1. wurtzite indium arsenide(11-20) slab, film 6.4 angstroms in thickness: r2SCAN meta-GGA surface energy 0.55 J/m² [expt.: InAs (F-43m): surface energy = 0.43 J/m² (single crystal, (110) face, indentation)]
2. As₄P₃I₃ (space group Cm, #8), 2D form, thickness of 2 layers: HSEsol (remark: doubtful: the step to a band edge, which was taken from another method's bands, may not hold here) calculated band gap 0.19 eV